First-principles data

Within HSE06-D3(BJ)//r2SCAN+rVV10, the reaction C2H4(g) → C2H4* (addition to dangling bonds; one C atom bonds to each site) at two neighbouring rebonded atoms at a step's foot (bare Si and bare Si) on H-covered Si(001)-(2×1) with rebonded SB step edges, apart from the reacting sites (4.73 nm² simulation cell) (remark: not checked against measurements) is found to have an energy change on going from the separated reactants to the product of -2.71 eV.

Within r2SCAN+rVV10//rev-vdW-DF2, the reaction MoO2(acac)* → MoO(acac)* + O* on Mo(321) (acac: acetylacetonate) (remark: the same calculation in rev-vdW-DF2 missed its lab check) is found to have an Ea from the adsorbed reactant of 0.32 eV.

Within LAK on r2SCAN geometries, interstitial H (charge 0; with a neutral H atom or a hole on O) in melt-quenched amorphous InGaZnO4 (quench rate 270 K/ps) (remark: not checked against measurements; a learned potential made the glass; such forms are almost never the stable ones; some sites aren't minima in HSE06; most sites ionize in HSE06) is found to have a standard deviation of the full EPR spectrum due to In, Ga and H hyperfine coupling, averaged over 8 sites of 18.9 mT, a smallest overall electron spin resonance rms line width due to In, Ga and H hyperfine structure among 8 sites of 9.7 mT, a largest overall EPR linewidth (standard deviation) from In, Ga and H hyperfine interactions across 8 sites of 28.1 mT and a 1σ variation in the total rms hyperfine broadening of the ESR spectrum by In, Ga and H nuclei over 8 sites of 5.9 mT.

Within transition-state theory on rev-vdW-DF2//r2SCAN+rVV10, the reaction O-H* + RuCp2 → O-Ru(C5H5)* + CpH (RuCp2 = bis(cyclopentadienyl)ruthenium) at a full inhibitor layer of acetic acid (bound by AcOH + OH* → C2H3O2* + H2O; 3.4 per nm²), less one molecule per cell, on amorphous SiO2 with 4.1 OH/nm² (A = 1.45 nm², P = 10 Pa) (remark: not checked against measurements; one patch of a glass that a learned potential made; the slab has a lower form; with estimated vibrations) is found to have an Arrhenius Ea of the reaction from the adsorbed state at 250 °C of 2.13 eV, a log10 of the rate constant from the adsorbed state in s⁻¹ at 250 °C of -9.0, a base-10 logarithm of the reverse rate coefficient in s⁻¹ at 250 °C of 3.5, an Arrhenius activation energy for desorption of the gaseous product at 250 °C of 1.11 eV, a lg(k_des/s⁻¹) for gaseous product desorption, T = 250 °C of 7.3 and a log10 of the reactive sticking probability at 250 °C of -21.1.